When the Ge(OH)⁺ + OH⁻ channel in the electron-impact ion-pair dissociation of gas-phase Ge(OH)2 is calculated with CCSD(T)//ωB97X-D3(BJ) (remark: not checked against measurements), the thermodynamic threshold energy at 0 K is 9.66 eV.

We ran PBE0-D3(BJ)//ωB97X-D3(BJ) on the H⁻ + InBr2⁺ ion-pair channel of gas-phase InHBr2 under electron impact (remark: not checked against measurements) and found that its thermodynamic threshold energy at 0 K is 9.89 eV.

We ran PBE0-D3(BJ)//ωB97X-D3(BJ) on the F⁻ + Fe(CO)2⁺ ion-pair channel of gas-phase FeF(CO)2 under electron impact (remark: not checked against measurements; a ground state's spin is unsure) and found that its thermodynamic threshold energy at 0 K is 8.20 eV.

When the gas-phase dissociative electron attachment e⁻ + ZnEt2(NHMe2) → ZnEt(NHMe2)⁻ (as loosely held pieces) + C2H5 is calculated with r²SCAN-D4//ωB97X-D3(BJ) (remark: not checked against measurements), the thermodynamic threshold energy at 0 K is 2.08 eV.

When the gas-phase EI fragmentation SnHCl3 + e⁻ → [SnCl3]⁺ + H + 2e⁻ is calculated with B2GP-PLYP-D3(BJ)//ωB97X-D3(BJ) (remark: not checked against measurements), the thermodynamic threshold energy at 0 K is 11.52 eV.

We ran PBE0-D3(BJ)//ωB97X-D3(BJ) on the gas-phase dissociative ionization e⁻ + iPrNH2 → NHiPr⁺ (rearranged) + H + 2 e⁻ (parent molecule: isopropylamine) and found that its thermodynamic threshold energy at 0 K is 8.93 eV.

We ran PBE0-D3(BJ)//ωB97X-D3(BJ) on the gas-phase dissociative ionization e⁻ + InMe(dmae) → In(dmae) + CH3⁺ + 2 e⁻ (dmae: 2-dimethylaminoethoxo) (remark: not checked against measurements) and found that its thermodynamic threshold energy at 0 K is 10.77 eV.

When electron-impact ion-pair formation from gas-phase Rh(SiH3)(CO)3 producing Rh(SiH3)(CO)2⁻ and CO⁺ is calculated with ωB97M-V//ωB97X-D3(BJ) (remark: not checked against measurements), the thermodynamic threshold energy at 0 K is 13.97 eV.

We ran ωB97M-V//ωB97X-D3(BJ) on the reaction InF2(OH)(g) + e⁻ → InF2(g) + OH⁺(g) + 2e⁻ (remark: not checked against measurements) and found that its thermodynamic threshold energy at 0 K is 16.37 eV.

We ran ωB97M-V//ωB97X-D3(BJ) on the gas-phase EI fragmentation InCl2(NiPr2) + e⁻ → [InCl(NiPr2)]⁺ + Cl + 2e⁻ (remark: not checked against measurements) and found that its thermodynamic threshold energy at 0 K is 10.49 eV.

When the gas-phase dissociative electron attachment e⁻ + InH3(NMe3) → InH2(NMe3)⁻ + H is calculated with r²SCAN-D4//ωB97X-D3(BJ) (remark: not checked against measurements), the thermodynamic threshold energy at 0 K is 2.24 eV.

When the gas-phase dissociative electron attachment e⁻ + CHF2OCH3 → CHF2O⁻ + CH3 (parent molecule: difluoromethyl methyl ether) is calculated with B2GP-PLYP-D3(BJ)//ωB97X-D3(BJ) (remark: not checked against measurements), the thermodynamic threshold energy at 0 K is 0.10 eV.

We ran r²SCAN-D4//ωB97X-D3(BJ) on the gas-phase dissociative electron attachment e⁻ + WO(OMe)2 → W(OMe)2 + O⁻ (remark: not checked against measurements; a ground state's spin is unsure) and found that its thermodynamic threshold energy at 0 K is 6.33 eV.

When the gas-phase dissociative ionization e⁻ + TiF4(thf) → TiF3(thf) + F⁺ + 2 e⁻ (thf: tetrahydrofuran) is calculated with ωB97M-V//ωB97X-D3(BJ) (remark: not checked against measurements), the thermodynamic threshold energy at 0 K is 22.68 eV.

When the gas-phase DEA reaction ZrI3 + e⁻ → ZrI2⁻ + I is calculated with B2GP-PLYP-D3(BJ)//ωB97X-D3(BJ) (remark: not checked against measurements; includes a large, rough spin-orbit shift; a ground state's spin is unsure), the thermodynamic threshold energy at 0 K is 2.28 eV.

We ran B2GP-PLYP-D3(BJ)//ωB97X-D3(BJ) on the gas-phase dissociative ionization e⁻ + WO2(NMe2)2 → WO(NMe2)2⁺ + O + 2 e⁻ (remark: not checked against measurements) and found that its thermodynamic threshold energy at 0 K is 13.57 eV.